LiSb3O4F2 (Amm2) by PBEsol+D3 => enthalpy of formation -1.68 eV/atom
Fe$_{2}$BC (Amm2) by HSE06 hybrid DFT => enthalpy of formation 0.17 eV/atom
MgCdZn$_{2}$TeSe$_{3}$ (Cm) by PET-OMAD-S (machine-learned potential) => enthalpy of formation -0.69 eV/atom
InCl$_{2}$Br (Cm) by PET-OMat-S+D3(BJ) (machine-learned potential) => enthalpy of formation -1.32 eV/atom
lanthanum zirconium titanium germanide La$_{2}$ZrTiGe$_{2}$ (Immm) by PET-OMat-S (machine-learned potential) => enthalpy of formation -0.62 eV/atom
Sc$_{3}$Se$_{2}$S (Cmcm) by DFT (PBEsol) => enthalpy of formation -1.77 eV/atom
cesium potassium mercury fluoride CsKHgF$_{6}$ (P3m1) by DFT (PBEsol) => enthalpy of formation -1.80 eV/atom
SrPtGe3 (I4mm) by RPA@r2SCAN => enthalpy of formation -0.59 eV/atom
strontium lead selenide SrPb$_{4}$Se$_{5}$ (Immm) by HSE06 hybrid DFT => enthalpy of formation -0.94 eV/atom
silver tin antimonide Ag$_{2}$SnSb (R3m) by r2SCAN meta-GGA => enthalpy of formation 0.14 eV/atom
MgHg2BeZn2S6 (Cm) by r2SCAN+rVV10 => enthalpy of formation -0.89 eV/atom
ScAuOSe (Cmme) by MACE-MPA-0 (machine-learned potential) => enthalpy of formation -1.76 eV/atom
tantalum germanide TaGe (I4$_{1}$md) by RPA@r2SCAN => enthalpy of formation -0.06 eV/atom
NbRuIrCu intermetallic (Pmmm) by LAK (remark: doubtful: it includes the strain energy of another functional's geometry) => enthalpy of formation -0.24 eV/atom
LaAu2AgAl2 (P-3m1) by OFR2 => enthalpy of formation -0.61 eV/atom
titanium tin carbide Ti$_{3}$SnC (Pm$\bar{3}$m) by HSE06 hybrid DFT => enthalpy of formation -0.65 eV/atom
Cu$_{3}$AuSn$_{2}$ intermetallic (P$\bar{3}$m1) by DFT-LDA => enthalpy of formation 0.12 eV/atom
Rb$_{4}$ClBr$_{3}$ (Pm$\bar{3}$m) by vdW-DF2 => enthalpy of formation -2.11 eV/atom
Cd$_{2}$BeSeTe$_{2}$ (Imm2) by optB88-vdW => enthalpy of formation -0.43 eV/atom
Ag$_{2}$CuSbSe$_{4}$ (I$\bar{4}$2m) by DFT (PBEsol) => enthalpy of formation -0.08 eV/atom
TaNbMo$_{8}$ intermetallic (Cmmm) by DFT (PBEsol) (remark: doubtful: it relaxed to a cell whose proportions differ from the given one's by over 8%) => enthalpy of formation -0.09 eV/atom
cadmium manganese iodide Cd$_{2}$MnI$_{6}$ (P$\bar{3}$1m) by DFT-LDA (remark: doubtful: it includes the strain energy of another functional's geometry) => enthalpy of formation -0.73 eV/atom
Ca$_{4}$SeSF$_{4}$ (Cmmm) by r2SCAN+SOC => enthalpy of formation -3.42 eV/atom
In$_{2}$AuSn$_{2}$ intermetallic (P3m1) by DFT (PBEsol) => enthalpy of formation -0.07 eV/atom